{"formula": "tetragonal Ti2RuNiSb2", "sg": "I-42d", "xc": "DFT-PBEsol", "formation energy [eV/atom]": -0.6}
{"formula": "orthorhombic Mg2HgS3", "sg": "Fdd2", "xc": "optB88-vdW", "remark": "doubtful: it includes the strain energy of another functional's geometry", "formation energy [eV/atom]": -1.1}
{"formula": "Y2Ga6As7N", "sg": "Amm2", "xc": "DFT-r2SCAN", "formation energy [eV/atom]": -0.5}
{"formula": "SrCo2N2", "sg": "I4/mcm", "xc": "DFT-HSE06", "remark": "doubtful: it includes the strain energy of another functional's geometry", "formation energy [eV/atom]": 0.0}
{"formula": "cubic TiAl3Ir4Co16", "sg": "P-43m", "xc": "DFT-r2SCAN", "remark": "doubtful", "formation energy [eV/atom]": -0.2}
{"formula": "monoclinic Hf2TiTaS2Te5Se", "sg": "Pm", "xc": "rVV10", "formation energy [eV/atom]": -0.9}
{"formula": "Mo10B4AsP", "sg": "I422", "xc": "PET-OMat-S (machine-learned potential)", "formation energy [eV/atom]": -0.3}
{"formula": "MgSbTe2Br", "sg": "C2/m", "xc": "DFT-r2SCAN", "formation energy [eV/atom]": -0.8}
{"formula": "tetragonal CaPt2AlGe", "sg": "P4/nmm", "xc": "MACE-MPA-0 (machine-learned potential)", "formation energy [eV/atom]": -0.9}
{"formula": "monoclinic Ba2Zr3O8", "sg": "C2/m", "xc": "DFT-r2SCAN", "formation energy [eV/atom]": -3.6}
{"formula": "trigonal SrGeTeO6", "sg": "P312", "xc": "DFT-r2SCAN", "formation energy [eV/atom]": -2.0}
{"formula": "GaAlSe3", "sg": "Cmc21", "xc": "r2SCAN+D3(BJ)", "formation energy [eV/atom]": -0.8}